hexagonal Sc₂NbAlC₂ (P6₃/mmc), He in an interstitial position
functional: revTPSS
total magnetic moment of the cell with one extra He atom relative to the pristine cell: 0.00 Bohr magnetons

orthorhombic Ni₂PdGa₃ (Cmmm), He in an interstitial position
functional: r²SCAN
total magnetic moment of the cell with one extra He atom relative to the pristine cell: 0.00 Bohr magnetons

Hf(CN2)2 (P21/c), interstitial He
functional: r²SCAN
total magnetic moment of the cell with one extra He atom relative to the pristine cell: 0.00 Bohr magnetons

tetragonal Ca(O₂)₂ (I4/mmm), He in an interstitial position
functional: r²SCAN
total magnetic moment of the cell with one extra He atom relative to the pristine cell: 0.00 Bohr magnetons

YZr3N5 (Cm), interstitial He
functional: r²SCAN
total magnetic moment of the cell with one extra He atom relative to the pristine cell: 0.00 Bohr magnetons

tetragonal MgSnN₂ (P4₁2₁2), He in an interstitial position
functional: r²SCAN
total magnetic moment of the cell with one extra He atom relative to the pristine cell: 0.00 Bohr magnetons

monoclinic Pd₇Al₁₃ (Pm), He in an interstitial position
functional: r²SCAN
total magnetic moment of the cell with one extra He atom relative to the pristine cell: 0.00 Bohr magnetons

tetragonal ScZrRhAg (P4/nmm), He in an interstitial position
functional: r²SCAN
total magnetic moment of the cell with one extra He atom relative to the pristine cell: 0.00 Bohr magnetons

trigonal IrCuGa₃ (P3m1), He in an interstitial position
functional: r²SCAN
total magnetic moment of the cell with one extra He atom relative to the pristine cell: 0.00 Bohr magnetons

delafossite AgAlO2 (R-3m), interstitial He
functional: r²SCAN
total magnetic moment of the cell with one extra He atom relative to the pristine cell: 0.00 Bohr magnetons

triclinic BaPd₂Pt₆HgSi₈ (P1), He in an interstitial position
functional: GGA-PBEsol
total magnetic moment of the cell with one extra He atom relative to the pristine cell: 0.00 Bohr magnetons

Ta10Ge6Si (P-31m), interstitial He
functional: r²SCAN
total magnetic moment of the cell with one extra He atom relative to the pristine cell: 0.00 Bohr magnetons

orthorhombic Na₃VO₄ (Pnma), He in an interstitial position
functional: r²SCAN
total magnetic moment of the cell with one extra He atom relative to the pristine cell: 0.00 Bohr magnetons

tetragonal Ti₃Ge (I4̄), He in an interstitial position
functional: r²SCAN
total magnetic moment of the cell with one extra He atom relative to the pristine cell: 0.00 Bohr magnetons

tetragonal Ta₅P₄ (I4/m), He in an interstitial position
functional: r²SCAN
total magnetic moment of the cell with one extra He atom relative to the pristine cell: 0.00 Bohr magnetons

monoclinic Y₂Zr₅N₈ (C2/m), He in an interstitial position
functional: r²SCAN
total magnetic moment of the cell with one extra He atom relative to the pristine cell: 0.00 Bohr magnetons

Lu3SiC (Cmcm), interstitial He
functional: r²SCAN
total magnetic moment of the cell with one extra He atom relative to the pristine cell: -0.50 Bohr magnetons

YHf3N5 (Cm), interstitial He
functional: r²SCAN
total magnetic moment of the cell with one extra He atom relative to the pristine cell: 0.00 Bohr magnetons

rhombohedral Y₆Pt₇Ag (R3̄), He in an interstitial position
functional: MS2
total magnetic moment of the cell with one extra He atom relative to the pristine cell: 0.00 Bohr magnetons

Ti4TaN6 (C2/m), interstitial He
functional: r²SCAN
total magnetic moment of the cell with one extra He atom relative to the pristine cell: 0.00 Bohr magnetons

rhombohedral Sr₂Zr₇O₁₆ (R3̄), He in an interstitial position
functional: r²SCAN
total magnetic moment of the cell with one extra He atom relative to the pristine cell: 0.00 Bohr magnetons

rhombohedral Sc₅Pd₄Pt₅ZnSn₄ (R3m), He in an interstitial position
functional: r²SCAN
total magnetic moment of the cell with one extra He atom relative to the pristine cell: 0.00 Bohr magnetons

rhombohedral Ir₄Cu₂Ga₉ (R3), He in an interstitial position
functional: r²SCAN
total magnetic moment of the cell with one extra He atom relative to the pristine cell: 0.00 Bohr magnetons

monoclinic TiNb₅C₄ (C2/m), He in an interstitial position
functional: r²SCAN
total magnetic moment of the cell with one extra He atom relative to the pristine cell: 0.00 Bohr magnetons